DFT-r2SCAN predicts that RbRhF₄ (I4/mcm, no. 140) has a magnetic moment per atom of 0.00 μ_B/atom.